Crystal; Symmetry; Case; Method; Remark; Result
M-type GdTaO4; C2/c; La substituting for Gd, 1 in 4; PBEsol+SOC; doubtful; "net spin moment of the cell 20.86 μB; largest spin moment on one atom 6.744 μB; largest orbital moment on one atom, in size 0.015 μB"
(100) tetragonal Sc₄Ru₃Fe surface; I4/mmm; 6.7 Å thick layer; GGA-PBEsol; -; surface energy 2.05 J/m2
Ba2TaN3; C2/c; -; HSE; -; volume 20.2 Å³/atom
(010) orthorhombic Ag₂TlAsS₄ surface; I222; 13.6 Å thick layer; r²SCAN; doubtful: the cells may differ in a second way, such as a distortion that only some of them made, so their differences needn't come from the stated change; ionization potential 5.46 eV
(100) tetragonal Mg₃WRh₄ surface; I4/mmm; 4.3 Å thick layer; GGA-PBEsol; doubtful; density of states within about 0.2 eV of the Fermi level 0.495 states/eV per atom
trigonal WTiC₂; P31m; -; GGA-PBEsol; -; bulk modulus 254 GPa
CsVN2; Fd-3m; Zr substituting for V, 1 in 8; r²SCAN; -; substitution energy 0.58 eV
orthorhombic ordered In₀.₅Al₀.₅P₀.₂₅As₀.₇₅; Amm2; Ge at the As position (Ge_As) (site 1 of 2), on 1 of 12 sublattice sites; HSE; doubtful: it includes the strain energy of another functional's geometry; substitution energy 2.04 eV
cubic MgS; F4̄3m; neutral Mg vacancy (V_Mg), 54-atom host supercell; r2SCAN+D3(BJ); -; "net spin moment of the cell 2 μB; largest spin moment on one atom 0.282 μB"
tetragonal Ti₂WMn₃; P4/mmm; neutral W antisite on the Mn site (W_Mn) (8-fold site), 24-atom host supercell; SOGGA; -; "density of states within about 0.4 eV of the Fermi level 0.708 states/eV per atom; spin polarisation near the Fermi level -12.70 %; net spin moment of the cell 2.102 μB; largest spin moment on one atom 0.745 μB"
rhombohedral Sc₂ZnO₄; R3m; S at the O position (S_O) (site 2 of 4), on 1 of 16 sublattice sites; LDA; doubtful: it includes the strain energy of another functional's geometry; substitution energy 3.99 eV
orthorhombic ordered LaSe₁.₅S₀.₅; Imm2; -; r²SCAN; doubtful; electron effective mass 0.70 m_e
Sr3In8Sn3; C2/m; neutral Sn vacancy (10-fold site), 28-atom cell, from the pure elements; SOGGA; doubtful: it includes the strain energy of another functional's geometry; formation energy 0.43 eV
monoclinic Sr₃Pt₇Zn₂; C2/m; In at the Zn position (In_Zn), on 1 of 6 sublattice sites; BEEF-vdW; doubtful: it includes the strain energy of another functional's geometry; substitution energy 0.45 eV
(112̄0) rhombohedral MgLa₂VO₆ surface; R3̄; 8.3 Å thick layer; HSE; -; electron affinity 2.88 eV
(100) tetragonal NiBiO₄ surface; I4₁md; 10.0 Å thick layer; r²SCAN; -; electron affinity 6.80 eV